Calculated properties

[TASK on r2SCAN+rVV10 geometries] MFM capacitor at V = 0 (film: Pca21 Hf0.5Zr0.5O2 (001), both electrodes: TiN (111) with Ti termination), 8 cation planes thick, ordered alloy, at +1% biaxial strain, rock-salt TiN strained to fit the film, abrupt single-domain model, polarization counted from cubic fluorite (remark: the same calculation in HSE06 missed its lab check): electron barrier (interface that the polarization points away from) = 1.02 eV, electron barrier (interface that the polarization points toward) = 0.80 eV, hole barrier (interface that the polarization points away from) = 4.33 eV, hole barrier (interface that the polarization points toward) = 4.54 eV
[HSE06 band edges on the r2SCAN+rVV10 line-up] short-circuited Mo(110)/Hf0.5Zr0.5O2(001)/Mo(110) capacitor with a polar Pca2_1 film, 8 cation planes, ordered alloy film, bcc Mo strained in-plane to the film, monodomain with abrupt interfaces, P from cubic fluorite, top electrode's first atomic layer swapped entirely for Ta, down-polarized (away from the top interface) (remark: this method missed its lab check): electron barrier (interface that the polarization points away from) = 1.72 eV, electron barrier (interface that the polarization points toward) = 1.91 eV, hole barrier (interface that the polarization points away from) = 4.05 eV, hole barrier (interface that the polarization points toward) = 3.86 eV